First-principles data

Compound	Space group	System	Method	Remark	Result
β-Ga2O3	C2/m	Mg on Ga's site, charge +1, spin 1, on the Ga site with 6 O at a mean 2.00 Å, about C1 symmetry, nucleus: O with 2 Ga at 1.92 to 2.09 Å and 1 Mg at 2.15 Å, with the most spin	r2SCAN on HSE06 geometries	in a test radical the isotropic part was over 25% off the all-electron value	isotropic ¹⁷O hyperfine coupling a -45.5 MHz; axial ¹⁷O hyperfine coupling b (A∥ = a + 2b) -55.5 MHz
hydroxylated monoclinic HfO2(-111), with 2.3 terminal OH and 2.3 bridging OH per nm²	-	F atom (bonded to Mo, and to Hf of the surface; one of 3 alike) of intact adsorbed MoF6, coverage 0.76 per nm²	r2SCAN+rVV10	partly dissociated, with a bond stretched by over 18%	bond length F-Mo 2.13 Å; bond length F-Hf (to the surface) 2.08 Å; height above the adsorbate-free surface's top heavy atom 0.5 Å
BaZrO3 perovskite	-	pseudomorphic (001) layer, equibiaxial strain -3%, crystal symmetry I4/mcm, pseudocubic axis convention a ≤ b	LDA	not checked against measurements	lattice constant a 4.021 Å; lattice constant b 4.021 Å; lattice constant c 4.241 Å; volume per formula unit 68.59 Å³; mean bond angle at the anions that join octahedra 166.6 degrees
TiCl4 adsorbed on fluorinated wurtzite ZnO(10-10), with 11.9 F per nm²	-	coverage 0.75 per nm², intact	rev-vdW-DF2//r2SCAN+rVV10	not checked against measurements; partly dissociated, with a bond stretched by over 18%; the surface is metastable, as it has a lower form; at best metastable, as a reacted form is lower in r2SCAN+rVV10; a bond of the surface opens	adsorption energy (negative if bound) -1.03 eV